First-principles data

InGaZnO4 (IGZO) (R3m, No. 160), neutral O vacancy (VO) (next to 3 Ga), 28-atom cell
functional: DFT (PBE)
average outward displacement of the defect's nearest neighbors: -0.083 Å
greatest distance moved by any host atom: 0.099 Å

β-germanium nitride, substitutional Al on the Ge site (AlGe), 1 in 12
functional: PET-OMat-S (machine-learned potential)
substitutional energy: -1.60 eV